Computed values

r²SCAN+rVV10 with HSE06 band edges run on cubic LuPd(110) contact on α-AlAsO₄(011̄2) (remark: this method failed a lab check: a barrier's change between two metals on one substrate) finished: electron barrier = 0.68 eV, hole barrier = 5.55 eV